- niobium(IV) oxychloride (#5), temperature: 300: Boltzmann equation in r2SCAN+D4 mean κ$_{lat}$ at room temperature obtained by solving the phonon Boltzmann equation with r2SCAN force constants 8.41 W/(m K)
- Al2 Ge1 O6 Sr1 (#63), temperature: 300: Boltzmann equation in r2SCAN mean κ$_{lat}$ at room temperature obtained by solving the phonon Boltzmann equation with r2SCAN force constants 12.97 W/(m K)
- LuSeCl (Pbcn), temperature: 300: Boltzmann equation in r2SCAN+D4 mean κ$_{lat}$ at room temperature obtained by solving the phonon Boltzmann equation with r2SCAN force constants 4.07 W/(m K), smallest principal value of the lattice thermal conductivity tensor at room temperature from the Boltzmann transport equation with r²SCAN 0.35 W/(m K), ratio of κ$_L$ in the most conductive direction to that in the least conductive at room temperature (Boltzmann transport, r²SCAN) 17.04, mean relative spectral width of the phonon modes at room temperature from Boltzmann transport theory at the r²SCAN level 1.8 %, off-diagonal fraction κ$_{OD}$/κ$_L$ at room temperature (BTE, r2SCAN) 7 %
- Au1 In1 S2 (#166), temperature: 300: Boltzmann equation in r2SCAN mean κ$_{lat}$ at room temperature obtained by solving the phonon Boltzmann equation with r2SCAN force constants 10.14 W/(m K)
- Ag2 Cu1 P2 Rb3 (#12), temperature: 300: Boltzmann equation in r2SCAN mean κ$_{lat}$ at room temperature obtained by solving the phonon Boltzmann equation with r2SCAN force constants 0.85 W/(m K)
- F4 Li1 Rh1 (#65), temperature: 300: Boltzmann equation in r2SCAN mean κ$_{lat}$ at room temperature obtained by solving the phonon Boltzmann equation with r2SCAN force constants 11.48 W/(m K)
- K2Se (Pnma), temperature: 300: Boltzmann equation in r2SCAN mean κ$_{lat}$ at room temperature obtained by solving the phonon Boltzmann equation with r2SCAN force constants 0.66 W/(m K)
- alpha-zinc metaphosphate, temperature: 300: Boltzmann equation in r2SCAN mean κ$_{lat}$ at room temperature obtained by solving the phonon Boltzmann equation with r2SCAN force constants 4.10 W/(m K), r2SCAN phonon thermal conductivity κ$_{ph}$ in the direction of poorest heat conduction at room temperature 2.44 W/(m K), maximum-to-minimum directional phonon thermal conductivity ratio at room temperature from the r²SCAN functional 3.0, mean fractional phonon linewidth ⟨Γ/ω⟩ at room temperature from r²SCAN 2.3 %, off-diagonal fraction κ$_{OD}$/κ$_L$ at room temperature (BTE, r2SCAN) 10 %
- Cu2 O4 Sr1 (#69), temperature: 300: Boltzmann equation in r2SCAN mean κ$_{lat}$ at room temperature obtained by solving the phonon Boltzmann equation with r2SCAN force constants 13.14 W/(m K), r2SCAN phonon thermal conductivity κ$_{ph}$ in the direction of poorest heat conduction at room temperature 4.67 W/(m K), maximum-to-minimum directional phonon thermal conductivity ratio at room temperature from the r²SCAN functional 6.2, mean fractional phonon linewidth ⟨Γ/ω⟩ at room temperature from r²SCAN 1.7 %, off-diagonal fraction κ$_{OD}$/κ$_L$ at room temperature (BTE, r2SCAN) 3 %
- I2 O1 Ta1 (#12), temperature: 300: Boltzmann equation in r2SCAN+rVV10 mean κ$_{lat}$ at room temperature obtained by solving the phonon Boltzmann equation with r2SCAN force constants 12.67 W/(m K), smallest principal value of the lattice thermal conductivity tensor at room temperature from the Boltzmann transport equation with r²SCAN 0.93 W/(m K), maximum-to-minimum directional phonon thermal conductivity ratio at room temperature from vdW-corrected r²SCAN 26.6, mode-averaged phonon linewidth normalized by frequency at room temperature in r2SCAN with van der Waals corrections 1.0 %, off-diagonal fraction κ$_{OD}$/κ$_L$ at room temperature (BTE, r2SCAN) 1 %
- I2 La1 O2 Y1 (#99), temperature: 300: Boltzmann equation in r2SCAN+rVV10 mean κ$_{lat}$ at room temperature obtained by solving the phonon Boltzmann equation with r2SCAN force constants 4.36 W/(m K)
- Ag2 Na1 O4 Sb1 (#13), temperature: 300: Boltzmann equation in r2SCAN mean κ$_{lat}$ at room temperature obtained by solving the phonon Boltzmann equation with r2SCAN force constants 1.28 W/(m K)